Formula, Space group, Method, ε1 at 633 nm, Absorptive part ε2 of the complex permittivity for 633 nm light
hexagonal Y₃Ir₂In₄, P-6, r2SCAN, 7.6, 24
tetragonal LaGa₂Al₂, I4/mmm, r2SCAN, -5.0, 26